DFT results

Calculations on TiTe4 in P4/mcc with PBEsol yield a lowest zone-centre optic mode frequency (negative when imaginary) of 66.40 cm⁻¹.
Calculations on As incorporated on the Se sublattice (As_Se) (next to 3 Al) in a sheet of AlInSe3 (dopant: As, 8.33%) with HSEsol yield a calculated occupied-unoccupied gap of 0.000 eV.
With OFR2, we obtain for neutral Sc on the Ru site (Sc_Ru) in Pd4RuSc5 in P4/mmm (supercell size: 40 atoms, reference: pure elements) (remark: doubtful: it includes the strain energy of another functional's geometry) a defect formation energy of 2.26 eV.
Calculations on Ga3AlSb2As2 in Amm2 with MACE-MPA-0 (machine-learned potential) yield an isotropic shear modulus μ (Hill approximation) of 27.94 GPa, a VRH Young's modulus of 71.36 GPa, a Γ-point frequency of the computational cell's topmost phonon branch of 306.1 cm⁻¹, an alloy formation enthalpy from the Amm2 parent compounds Ga3AlSb4 and Ga3AlAs4 of 26.05 meV/atom, a Poisson's ratio (Hill) of 0.277 and a Vickers hardness HV from an empirical formula of 4.218 GPa.